Computed values

| compound | symmetry | case | functional | remark | surface formation energy [J m⁻²] |
|---|---|---|---|---|---|
| Ti3CN2 (10-10) | P-3m1, trigonal | film 7.9 angstroms in thickness | LDA | doubtful: it includes the strain energy of another functional's geometry | 3.5 |
| matlockite-type BaFCl | P4/nmm | (100) surface, 10.9 Å film | PBE | doubtful: it includes the strain energy of another functional's geometry | 0.4 |